Calculated properties

We ran LDA on MoGeSi(1 1 0) surface (I4mm) (11.4 Å film) and found that its density of states N(E) averaged over approximately EF ± 0.2 eV is 0.540 states/eV per atom.
We ran PBE on Cd3Ga2SnO8 (Cm) and found that its mean atomic volume is 13.4 A^3/atom.
When the (111) surface of Cs2SnI6 (Fm-3m) (7.0 Å film) is calculated with PBE, the surface formation energy is 0.04 J/m2.
When MgCu2O3(1 0 0) surface (Pmmn) (8.0 Å film) is calculated with PBEsol, the surface formation energy is 0.86 J/m2.
We ran PET-OMAD-S (machine-learned potential) on neutral interstitial nitrogen in TaVN (P4/nmm) (24-atom cell, from the pure elements) and found that its defect formation enthalpy ΔHf is -1.15 eV.
We ran PBE on ordered Hf0.5Zr0.5C(1 1 0) surface (P4/mmm) (9.3 Å film) and found that its density of states N(E) averaged over approximately EF ± 0.2 eV is 0.173 states/eV per atom.
We ran HSE06 on a freestanding sheet of SnBiSbTe4 (R3m) (1 layer) (remark: doubtful) and found that its VBM depth below vacuum is 5.21 eV.
We ran HSE06@PBE on the (1 0 0) surface of anhydrite (calcium sulphate) (3.5 Å film) and found that its calculated energy band gap is 6.83 eV.
When NaCuSe (P4/nmm) is calculated with PBE (remark: doubtful: it includes the strain energy of another functional's geometry), the formation energy is -0.60 eV/atom.
We ran rev-vdW-DF2 on a freestanding sheet of ordered GaSe0.25S0.75 (Cm) (3 layers) (remark: doubtful) and found that its E_vac − E_CBM is 4.38 eV.
When YScIn2N4 (R-3m) is calculated with LAK, the calculated maximum gap around the Fermi energy is 2.590 eV and the calculated gap between the highest occupied and lowest unoccupied levels is 2.590 eV.
When ZrMoSe2Te2 (Pm) is calculated with r2SCAN, the density of states N(E) averaged over approximately EF ± 0.2 eV is 0.537 states/eV per atom.
We ran rigid-ion Morse (force field) on ordered Zr0.5Ti0.5O2(0 0 1) surface (C2/m) (7.2 Å film) and found that its surface formation energy is 2.60 J/m2.
We ran PBE on In2GaAsSb2(11-20) surface (P3m1) (9.0 Å film) and found that its surface formation energy is 0.37 J/m2.
We ran PBE+D3(BJ) on a neutral vacant sulfur site (site 3 of 7) in WNb3S7Se (P3m1) (36-atom cell, from the pure elements) and found that its defect formation enthalpy ΔHf is 2.79 eV.
When a lithium-for-silver substitution in silver(I,III) oxide (AgO) (P42/mmc) (12.5% Li) is calculated with PBE (remark: doubtful: the average over energy may be far from the value at the Fermi level itself, and can even change the other way), the density of states N(E) averaged over approximately EF ± 0.4 eV is 0.474 states/eV per atom.